When Ti vacancy in BaTiO3 (space group Amm2) (in the growth that favours it most) is calculated with r²SCAN with HSE06 band edges (remark: By its imaginary polar vibration the perfect crystal would distort at 0 K, and these numbers are for the undistorted form), the formation energy with Fermi level at valence band top (charge +4) is 2.20 eV, the formation energy with Fermi level at valence band top (charge +1) is 3.40 eV, the formation energy with Fermi level at valence band top (charge -1) is 5.84 eV, the formation energy with Fermi level at valence band top (charge -2) is 7.76 eV and the formation energy with Fermi level at valence band top (charge -4) is 9.05 eV.
When the (01-12) surface of BaSeF6 (space group R-3m) (ending in F over 2 F, from the bulk band edges) is calculated with r2SCAN, the electron affinity is 2.87 eV.
We ran r2SCAN on the cubic In$_4$Ir$_4$Sr$_3$ (211) surface (space group I$\bar{4}$3m) (outermost layer Sr (out of SrIrIn), subsurface In and, on the other side, outermost layer IrIn (out of SrIrIn), subsurface 2 Ir) and found that its mean surface energy is 1.06 J/m² and its mean tensile surface stress averaged over directions is 1.2 N/m.
Measurements on O2Sn (P42/mnm) find an ionisation energy of 8.6 eV. When the rutile O$_2$Sn (110) surface (outermost layer O, subsurface Sn$_2$O$_2$, from the bulk band edges) is calculated with HSE06, the ionization potential is 9.19 eV.